Task: estimate the DFT-PBE result for orthorhombic YSn2 (010) (space group Cmcm, #63).
Answer: surface energy per unit area 0.8 J m-2

Q: What does DFT (r2SCAN) give for orthorhombic CaMg2Al20 (space group Cmcm, #63)?
A: The formation energy is 0.0 eV atom⁻¹.

Q: What does DFT (r2SCAN) give for tetragonal NiRh3As2 (space group P-4m2, #115)?
A: The cell volume per atom is 14 Å³ per atom.

Task: estimate the DFT (r2SCAN) result for orthorhombic LuPtGa (space group Pnma, #62).
Answer: ρ_calc 13.14 g/cm³, decomposition energy (negative if stable) -72 meV/atom, atomization energy per atom 5.47 eV atom⁻¹ and DOS(E_F) 0.44 per eV per atom

Q: What does DFT (r2SCAN) give for LiBa2P (space group P63/mmc)?
A: The theoretical band-gap energy is 0.0 eV.

Q: What does DFT-PBE give for the (111) surface of Pa3As (space group Pm-3m)?
A: The work function φ is 3.3 eV.

Q: What does r²SCAN+rVV10 give for monoclinic LiMg3NbO6 (space group C2, #5)?
A: The ρ_calc is 4.04 g/cm³, the decomposition energy (negative if stable) is 70 meV/atom and the atomization energy per atom is 5.69 eV atom⁻¹.

Task: estimate the DFT (r2SCAN) result for orthorhombic Ni4CdB4 (space group Pmmn, #59).
Answer: ρ_calc 7.80 g/cm³, decomposition energy (negative if stable) 41 meV/atom, atomization energy per atom 5.12 eV atom⁻¹ and DOS(E_F) 0.28 per eV per atom

Task: estimate the DFT (r2SCAN) result for orthorhombic CoSn2Ge (space group Cmce, #64).
Answer: theoretical band-gap energy 0.0 eV

Task: estimate the DFT (r2SCAN) result for rhombohedral TiNb2Ru5Ge2 (space group R-3m, #166).
Answer: magnetic moment 0.1 μB/atom

Q: What does HSE (32% exact exchange) give for C incorporated into Al38Ga4In6N48?
A: The energy referenced to the fully relaxed bulk binaries is 73 meV per cation.

Q: What does hybrid DFT (HSE06) give for tetragonal LuCuOSe (space group P4/nmm, #129)?
A: The theoretical minimum direct band gap is 2.30 eV.

Q: What does r²SCAN+rVV10 give for the (211) surface of BaSrAuGa (space group F-43m)?
A: The surface energy per unit area is 0.7 J m-2.

Task: estimate the hybrid DFT (HSE06) result for monoclinic NiPdO4 (space group P2/m, #10).
Answer: theoretical band-gap energy 0.6 eV

Task: estimate the DFT (r2SCAN) result for W2B (space group I4/mcm).
Answer: formation energy -0.3 eV atom⁻¹
In the lab, W2B (I4/mcm) shows a formation enthalpy of -66.9 kJ/mol (tetragonal, 298 K).

Q: What does DFT (r2SCAN) give for Mg3IrPd2 (space group Cmmm)?
A: The cell volume per atom is 15 Å³ per atom.